First-principles data

Formula; Symmetry; System; Method; Remark; Result
InAs; -; interstitial N (Nᵢ), chemical potentials referenced to the elemental phases; HSE06 hybrid DFT; "a lower state may be missing; not checked against measurements"; "formation energy (EF = Eg/2) 3.28 eV; most stable charge state with the Fermi level at midgap 1 e; formation energy (charge +1, Fermi level at VBM) 3.07 eV; formation energy (charge 0, Fermi level at VBM) 3.34 eV"
2H-WS₂; -; K on the W site (K_W), chemical potentials referenced to the elemental phases; r2SCAN+rVV10 with HSE06 band edges; "not converged with the cell's size; not checked against measurements"; "formation energy (EF = Eg/2) 6.62 eV; most stable charge state with the Fermi level at midgap -1 e"
rhombohedral BaTiO3; R3m; C on Ti's site, with the pure elements as reservoirs; rev-vdW-DF2 with HSE06 band edges; not checked against measurements; "formation energy (EF = Eg/2) 6.74 eV; most stable charge state with the Fermi level at midgap 0.00 e"
HfZrO₄; P-1; Gd on the Hf site (Gd_Hf), chemically ordered alloy, elemental reservoirs (Δμi = 0 for all species); rev-vdW-DF2 with HSE06 band edges; "the guest's 4f shell is frozen; not checked against measurements"; "formation energy (EF = Eg/2) 1.31 eV; most stable charge state with the Fermi level at midgap -1 e"
1T-HfS₂; P-3m1; Sn on the Hf site (Sn_Hf), chemical potentials referenced to the elemental phases; rev-vdW-DF2 with HSE06 band edges; not checked against measurements; "formation energy (EF = Eg/2) 4.07 eV; most stable charge state with the Fermi level at midgap 0.00 e"
anatase TiO2; I41/amd; La on Ti's site, with the pure elements as reservoirs; rev-vdW-DF2 with HSE06 band edges; "not converged with the cell's size; not checked against measurements"; "formation energy (EF = Eg/2) 3.14 eV; most stable charge state with the Fermi level at midgap -1 e"
beta-SiC; -; Pt on the C site (Pt_C), chemical potentials referenced to the elemental phases; HSE06 hybrid DFT; "a hybrid suits this metal reservoir poorly; not checked against measurements"; "formation energy (EF = Eg/2) 2.97 eV; most stable charge state with the Fermi level at midgap 2 e; formation energy (charge +2, Fermi level at VBM) 0.74 eV; formation energy (charge +1, Fermi level at VBM) 2.57 eV; formation energy (charge 0, Fermi level at VBM) 4.59 eV"
2H-MoS₂; -; Ni on the Mo site (Ni_Mo), chemical potentials referenced to the elemental phases; rev-vdW-DF2 with HSE06 band edges; "a lower state may be missing; not checked against measurements"; "formation energy (EF = Eg/2) 4.43 eV; most stable charge state with the Fermi level at midgap -1 e"
diamond-cubic Ge; Fd-3m; interstitial F, with the pure elements as reservoirs; rev-vdW-DF2 with HSE06 band edges; "an unsure finite-size correction; a lower state may be missing; not checked against measurements"; "formation energy (EF = Eg/2) -2.11 eV; most stable charge state with the Fermi level at midgap -1 e"
InP; -; B on the P site (B_P), chemical potentials referenced to the elemental phases; rev-vdW-DF2 with HSE06 band edges; not checked against measurements; "formation energy (EF = Eg/2) 2.91 eV; most stable charge state with the Fermi level at midgap -2 e"
wurtzite AlN; P63mc; Ti on Al's site, with the pure elements as reservoirs; r2SCAN with HSE06 band edges; not checked against measurements; "formation energy (EF = Eg/2) 0.43 eV; most stable charge state with the Fermi level at midgap 1 e"
GaAl7N8; Cm; Sb on Ga's site, an ordered alloy, with the pure elements as reservoirs; rev-vdW-DF2 with HSE06 band edges; "an unsure finite-size correction; not checked against measurements"; "formation energy (EF = Eg/2) 4.42 eV; most stable charge state with the Fermi level at midgap 2 e"